Computed values

When La₂O₂Se (0001) [P-3m1] on top of SnO₂ (110) [P4₂/mnm] is calculated with r2SCAN+rVV10 with HSE06 band edges, the valence offset (film less substrate) is 2.43 eV and the conduction offset (film less substrate) is 2.84 eV.